According to r²SCAN, the bcc Mo Σ13 (510)[001] symmetric tilt grain boundary containing S (substituted for Mo where the boundary is most open, one solute atom per 0.76 nm² of grain boundary) (remark: this method missed its lab check) has a segregation energy from a substitutional site in bulk Mo (negative if bound) of -0.47 eV.